First-principles data

formula; system; theory; remark; C_Q(¹⁷O) [MHz]; η (EFG)
InGaZnO4 (amorphous, quench rate = 3 K/ps); "O atom (bonded to 2 In, 1 Ga and 1 Zn; 2.78 Å from the defect) at interstitial H (charge -1; as a hydroxyl; nearest metals In at 2.3 Å, Ga at 2.5 Å, In at 2.5 Å, Ga at 2.8 Å and Zn at 3.0 Å)"; r²SCAN; "such values missed their lab check; a learned potential made the glass; metals trap two of the electrons, and in HSE06 such forms are almost never as stable as charge +1"; -1.67; 0.34